Computed values

α-cristobalite SiO2(101) with 4.9 single silanols per nm², adsorbed product of the step Hf-O-H* + Zr(NMe2)4 → Hf-O-Zr(NMe2)3* + HNMe2 (earlier: HfCl4 binds at O-H and loses Cl as HCl, then H2O replaces the grafted group's Cl with OH, releasing HCl (three times)), coverage 0.61 per nm² by r2SCAN on r2SCAN+rVV10 geometries (remark: the product may have lower forms) → change in vacuum level on adsorption (after minus before) -0.66 eV